non-crystalline Si₃N₄ with 4.3 surface NH₂ and 4.3 surface NH per square nanometer, reaction N-[C2H6ClSi]* + Hf(NMe2)4 → N-Hf(NMe2)3* + [C2H6ClSi]NMe2 (Hf(NMe2)4 = tetrakis(dimethylamido)hafnium) at a full inhibitor layer of dichlorodimethylsilane (bound by SiMe2Cl2 + H* → SiC2H6Cl* + HCl; 2.6 per nm²), 1.16 nm² periodic slab, gas held at 10 Pa
functional: transition-state theory on ωB97M-V//r2SCAN+rVV10
remark: not checked against measurements; from a constrained structure, not a true saddle; its edge-sharing tetrahedra may be unusually reactive; one patch of a glass that a learned potential made; the final products' energy is unknown; the slab has a lower form; with estimated vibrations
log10(r_net / s⁻¹) per site at 150 °C, competing reactions neglected: -50.6
log10(r_net / s⁻¹) per site at 250 °C, competing reactions neglected: -42.2
log10(r_net / s⁻¹) per site at 350 °C, competing reactions neglected: -36.5

amorphous SiO₂ with 4.1 Si-CH₃ groups/nm², reaction BuSH → SBu* + H* (by S-H scission, opening one of the surface's Si-O bonds; BuSH = butanethiol), 1.45 nm² periodic slab, gas held at 10 Pa
functional: transition-state theory on r2SCAN+rVV10
remark: this method missed its lab check on sticking probabilities; may include the release of crowding strain; one patch of a glass that a learned potential made; the product can fall back, so it assumes a further step that takes 1 s; the slab may have a lower form
log10(r_net / s⁻¹) per site at 150 °C, competing reactions neglected: -13.1
log10(r_net / s⁻¹) per site at 250 °C, competing reactions neglected: -13.3
log10(r_net / s⁻¹) per site at 350 °C, competing reactions neglected: -13.4
log10(r_net / s⁻¹) per site at 450 °C, competing reactions neglected: -13.5

amorphous HfO2 with 6.7 OH per nm², reaction O-H* + Hf(NEtMe)4 → O-Hf(NEtMe)3* + HNEtMe (Hf(NEtMe)4 = tetrakis(ethylmethylamido)hafnium) at a full inhibitor layer of butanethiol (bound by BuSH + OH* → C4H9S* + H2O; 3.3 per nm²), less one molecule per cell,, 1.19 nm² cell, gas at 10 Pa
functional: transition-state theory on ωB97M-V//r2SCAN+rVV10
remark: not checked against measurements; one patch of a glass that a learned potential made; with estimated vibrations
log10(r_net / s⁻¹) per site at 150 °C, competing reactions neglected: 4.1
log10(r_net / s⁻¹) per site at 250 °C, competing reactions neglected: 4.0
log10(r_net / s⁻¹) per site at 350 °C, competing reactions neglected: 3.3

pristine Mo(110), reaction [C6H5N]H* + Ru(EtCp)2 → [C6H5N]Ru(EtCp)* + EtCpH (Ru(EtCp)2 = bis(ethylcyclopentadienyl)ruthenium) at a full inhibitor layer of aniline (bound by aniline → C6H6N* + ½ H2; 2.6 per nm²), 1.54 nm² periodic slab, gas held at 10 Pa
functional: transition-state theory on rev-vdW-DF2//r2SCAN+rVV10
remark: not checked against measurements; with estimated vibrations
log10(r_net / s⁻¹) per site at 150 °C, competing reactions neglected: -32.4
log10(r_net / s⁻¹) per site at 250 °C, competing reactions neglected: -26.5
log10(r_net / s⁻¹) per site at 350 °C, competing reactions neglected: -22.5

pristine Ru(0001), reaction [C6H17N2Si]* + Ru(EtCp)2 → EtCp* + [C6H17N2Si]Ru(EtCp)* (Ru(EtCp)2 = bis(ethylcyclopentadienyl)ruthenium) at a full inhibitor layer of bis(dimethylamino)dimethylsilane (bound by SiMe2(NMe2)2 → SiC6H17N2* + ½ H2; 1.9 per nm²), 1.57 nm² periodic slab, gas held at 10 Pa
functional: transition-state theory on r2SCAN+rVV10
remark: not checked against measurements; a structure isn't fully relaxed; from a constrained structure, not a true saddle; the final products' energy is unknown; with estimated vibrations
log10(r_net / s⁻¹) per site at 150 °C, competing reactions neglected: -43.9
log10(r_net / s⁻¹) per site at 250 °C, competing reactions neglected: -35.8
log10(r_net / s⁻¹) per site at 350 °C, competing reactions neglected: -30.3

amorphous Ta₂O₅ with 4.7 OH/nm², reaction [C6H6N]* + MoCl5 → Cl* + [C6H6N]MoCl4* at a full inhibitor layer of aniline (bound by aniline + OH* → C6H6N* + H2O; 3.9 per nm²), 1.27 nm² periodic slab, gas held at 10 Pa
functional: transition-state theory on rev-vdW-DF2//r2SCAN+rVV10
remark: not checked against measurements; from a constrained structure, not a true saddle; in the adsorbed product the ligand only bridges to the surface; its electronic state is in doubt; one patch of a glass that a learned potential made; the adsorbed precursor is ionized, so this holds only at about one per cell; the product can fall back, so it assumes a further step that takes 1 s; the slab has a lower form; the top may be a constrained point on the way into the layer; with estimated vibrations
log10(r_net / s⁻¹) per site at 250 °C, competing reactions neglected: -12.2
log10(r_net / s⁻¹) per site at 400 °C, competing reactions neglected: -12.4
log10(r_net / s⁻¹) per site at 550 °C, competing reactions neglected: -12.5

pristine W(110), reaction Si(OH)(OtBu)3 → Si(OtBu)3* + OH* (Si(OH)(OtBu)3 = tris(tert-butoxy)(hydroxy)silane), 1.13 nm² periodic slab, gas held at 10 Pa
functional: transition-state theory on optB88-vdW//r2SCAN+rVV10
remark: r2SCAN+rVV10 missed its lab check on sticking probabilities; crowded by its periodic images; the adsorbed molecule has a nearly broken bond; the product can fall back, so it assumes a further step that takes 1 s; the saddle may be that of another motion
log10(r_net / s⁻¹) per site at 150 °C, competing reactions neglected: 4.2
log10(r_net / s⁻¹) per site at 250 °C, competing reactions neglected: 4.1
log10(r_net / s⁻¹) per site at 350 °C, competing reactions neglected: 1.6
log10(r_net / s⁻¹) per site at 450 °C, competing reactions neglected: -0.9

TiN(111) with a full monolayer of O at the next-layer N lattice sites and 1/3 ML H bonded to O, reaction O-H* + MoO2Cl2 → O-MoO2Cl* + HCl, 0.93 nm² periodic slab, gas held at 10 Pa
functional: transition-state theory on rev-vdW-DF2//r2SCAN+rVV10
remark: this method missed its lab check on sticking probabilities; crowded by its periodic images; the adsorbed molecule is an ion; the path was followed in a higher electronic state
log10(r_net / s⁻¹) per site at 150 °C, competing reactions neglected: 1.9
log10(r_net / s⁻¹) per site at 250 °C, competing reactions neglected: 1.4
log10(r_net / s⁻¹) per site at 350 °C, competing reactions neglected: 1.1
log10(r_net / s⁻¹) per site at 450 °C, competing reactions neglected: 0.8

amorphous Al2O3 with 7.2 OH per nm², reaction [C4H10O3P]* + Mo(PhEt)2 → [C4H10O3P]Mo(PhEt)* + PhEt (Mo(PhEt)2 = bis(ethylbenzene)molybdenum) at a full inhibitor layer of butylphosphonic acid (bound by BuPO3H2 + OH* → PC4H10O3* + H2O; 5.4 per nm²), 1.11 nm² cell, gas at 10 Pa
functional: transition-state theory on rev-vdW-DF2//r2SCAN+rVV10
remark: not checked against measurements; crowded by its periodic images; from a constrained structure, not a true saddle; one patch of a glass that a learned potential made; the constraint may raise the top; the reference layer relaxed to a lower form; the separated products may be too high; the slab has a lower form; with estimated vibrations
log10(r_net / s⁻¹) per site at 150 °C, competing reactions neglected: -43.5
log10(r_net / s⁻¹) per site at 250 °C, competing reactions neglected: -35.7
log10(r_net / s⁻¹) per site at 350 °C, competing reactions neglected: -30.3

wurtzite CoO(0001) with 5.7 bridging OH per nm² (a model of cobalt's native oxide), reaction Ru(tmm)(CO)3 → Ru(tmm)(CO)2* + CO (Ru(tmm)(CO)3 = tricarbonyl(trimethylenemethane)ruthenium), 1.40 nm² cell, gas at 10 Pa
functional: transition-state theory on rev-vdW-DF2//r2SCAN+rVV10
remark: this method missed its lab check on sticking probabilities; a lower path may exist; this method nearly closes the oxide's gap
log10(r_net / s⁻¹) per site at 150 °C, competing reactions neglected: -12.0
log10(r_net / s⁻¹) per site at 250 °C, competing reactions neglected: -9.8
log10(r_net / s⁻¹) per site at 350 °C, competing reactions neglected: -8.3
log10(r_net / s⁻¹) per site at 450 °C, competing reactions neglected: -7.2

amorphous TiO₂ with 4.1 OH/nm², reaction C5H13O2Si* + H2 → C5H14O2Si + H* at a full inhibitor layer of trimethoxy(propyl)silane (bound by Si(nPr)(OMe)3 + H* → SiC5H13O2* + CH4O; 2.0 per nm²), 1.46 nm² periodic slab, gas held at 10 Pa
functional: transition-state theory on optB88-vdW//r2SCAN+rVV10
remark: r2SCAN+rVV10 missed its lab check on layers' densities and losses; one patch of a glass that a learned potential made; the loss may only thin the layer
log10(r_net / s⁻¹) per site at 150 °C, competing reactions neglected: -24.5
log10(r_net / s⁻¹) per site at 250 °C, competing reactions neglected: -19.3
log10(r_net / s⁻¹) per site at 350 °C, competing reactions neglected: -15.8
log10(r_net / s⁻¹) per site at 450 °C, competing reactions neglected: -13.2

bare Co(0001), reaction Ru(EtCp)2 → C14H17Ru* + H* (by C-H scission; Ru(EtCp)2 = bis(ethylcyclopentadienyl)ruthenium) at a full inhibitor layer of butanethiol (bound by BuSH → C4H9S* + ½ H2; 6.1 per nm²), less one molecule per cell,, 1.47 nm² cell, gas at 10 Pa
functional: transition-state theory on optB88-vdW//r2SCAN+rVV10
remark: not checked against measurements; an unconfirmed saddle; assumes that the H is carried off; with estimated vibrations
log10(r_net / s⁻¹) per site at 150 °C, competing reactions neglected: -10.3
log10(r_net / s⁻¹) per site at 250 °C, competing reactions neglected: -8.6
log10(r_net / s⁻¹) per site at 350 °C, competing reactions neglected: -7.4

pristine Cu(111), reaction [C2H5O]* + Hf(NMe2)4 → NMe2* + [C2H5O]Hf(NMe2)3 (Hf(NMe2)4 = tetrakis(dimethylamido)hafnium) at a full inhibitor layer of ethanol (bound by EtOH → C2H5O* + ½ H2; 4.7 per nm²), less one molecule per cell,, 1.48 nm² periodic slab, gas held at 10 Pa
functional: transition-state theory on optB88-vdW//r2SCAN+rVV10
remark: not checked against measurements; from a constrained structure, not a true saddle; the top may be a constrained point on the way into the layer; with estimated vibrations
log10(r_net / s⁻¹) per site at 150 °C, competing reactions neglected: -1.3
log10(r_net / s⁻¹) per site at 250 °C, competing reactions neglected: -2.1
log10(r_net / s⁻¹) per site at 350 °C, competing reactions neglected: -2.6

Cu₂O(100) slab with 5.6 bridge-bonded OH per nm² (native Cu oxide model), reaction HfCl4 → HfCl3* + Cl* at a full inhibitor layer of (dimethylamino)trimethylsilane (bound by SiMe3(NMe2) + H* → SiC3H9* + C2H7N; 2.8 per nm²), less one molecule per cell,, 1.43 nm² periodic slab, gas held at 10 Pa
functional: transition-state theory on optB88-vdW//r2SCAN+rVV10
remark: not checked against measurements; from a constrained structure, not a true saddle; the product can fall back, so it assumes a further step that takes 1 s; with estimated vibrations
log10(r_net / s⁻¹) per site at 150 °C, competing reactions neglected: 2.1
log10(r_net / s⁻¹) per site at 250 °C, competing reactions neglected: 2.0
log10(r_net / s⁻¹) per site at 350 °C, competing reactions neglected: 0.9